DFT results

compound  system  method  mean length of its Br-Cu bonds to the surface (before the kick) [Å]  Bader charge of the kicked Br (before the kick) [e]  mean Bader charge of the Cu bonded to it (before the kick) [e]
pristine Cu(110) after an uptake of 11.2 Br atoms nm⁻²  recoil ejection of Br from the surface, kick along the outward normal to the Br atom, which has 2 Br-Cu bonds to the surface and is outermost, 0.72 nm² cell at 0 K  DFT (r2SCAN)  2.33  -0.47  0.59